Calculated properties

α-Al2O3, Hf–H defect pair (Hf_Al–H_i), net spin 0 μB at charge +2 and 1 μB at charge +1, in a metastable form at charge +1 / HISS + one-dimensional multiphonon theory with HSE06 coupling (remark: one charge is never the lowest (negative U); the pair isn't bound at some charges; such values missed their lab check badly, and real capture can be far faster) / direct multiphonon capture cross-section at 300 K (electron capture at charge +2): 2.7e-15 cm²
monoclinic HfO2, In–H defect pair (In_Hf–H_i), net spin 1 μB at charge +1 and 0 μB at charge 0 / DD-r²SCAN + one-dimensional multiphonon theory with HSE06 coupling (remark: the host also self-traps holes; from an extrapolated curve; near or past the s-wave limit, so it only shows fast capture; such values missed their lab check badly, and real capture can be far faster) / direct multiphonon capture cross-section at 300 K (hole capture at charge 0): 2.8e-14 cm²
zinc-blende GaAs (F-43m), Ga–vacancy defect pair (GaAs–VAs), net spin 1 μB at charge -2 and 0 μB at charge -3, in a metastable form at charge -2 / HSE06 + one-dimensional multiphonon theory (remark: one charge is never the lowest (negative U); the same atoms are lower as another defect; such values missed their lab check badly, and real capture can be far faster) / direct multiphonon capture cross-section at 300 K (electron capture at charge -2): 5e-19 cm² / direct multiphonon capture cross-section at 150 K (electron capture at charge -2): 1.5e-19 cm² / direct multiphonon capture cross-section at 450 K (electron capture at charge -2): 7.4e-19 cm² / direct multiphonon capture coefficient at 300 K (electron capture at charge -2): 2.4e-11 cm³/s / activation energy of the capture cross-section near 300 K (electron capture at charge -2): 0.03 eV
cubic Y2O3 (Ia-3), Ti substitutional on Y (TiY), on the Y site with 6 O neighbours at a mean 2.28 Å, net spin 1 μB at charge 0 and 2 μB at charge -1 / HISS + one-dimensional multiphonon theory with HSE06 coupling (remark: a lower electronic state was found; other routes probably dominate; such values missed their lab check badly, and real capture can be far faster) / direct multiphonon capture cross-section at 300 K (electron capture at charge 0): 5.6e-19 cm²